compound; system; theory; remark; result
amorphous SiO2 with 4.1 OH/nm²; "reaction Ru(tmm)(CO)3 → Ru(tmm)(CO)2* + CO (Ru(tmm)(CO)3 = tricarbonyl(trimethylenemethane)ruthenium) at a full inhibitor layer of 2,2,6,6-tetramethyl-3,5-heptanedione (enol) (bound by Hthd + OH* → C11H19O2* + H2O; 1.4 per nm²), lateral cell area 1.45 nm², under 10 Pa of gas"; transition-state theory on HSE06-D3(BJ)//r²SCAN+rVV10; "not checked against measurements; an unconfirmed saddle; one patch of a glass that a learned potential made; the reference layer relaxed to a lower form; the slab has a lower form; with estimated vibrations"; "Arrhenius activation energy referenced to the adsorbed state at 250 °C 2.26 eV; lg(k/s⁻¹) for the reaction starting from the adsorbed state, 250 °C -9.8; log10 of the reverse rate constant in s⁻¹ at 250 °C 8.3; log10 of the reactive uptake coefficient at 250 °C -23.0"
amorphous Si3N4 surface with 4.3 NH2 nm⁻² and 4.3 NH nm⁻²; reaction imidazole → N2C3H3* + H* (by N-H scission, opening one of the surface's Si-N bonds), lateral cell area 1.16 nm², under 10 Pa of gas; transition-state theory on HSE06-D3(BJ)//r²SCAN+rVV10; "r2SCAN+rVV10 missed its lab check on sticking probabilities; its edge-sharing tetrahedra may be unusually reactive; one patch of a glass that a learned potential made; the slab has a lower form"; "Arrhenius activation energy referenced to the adsorbed state at 250 °C 1.04 eV; lg(k/s⁻¹) for the reaction starting from the adsorbed state, 250 °C 2.4; log10 of the reverse rate constant in s⁻¹ at 250 °C 4.9; log10 of the site-normalised forward rate (s⁻¹) at 250 °C, reverse step neglected -1.5"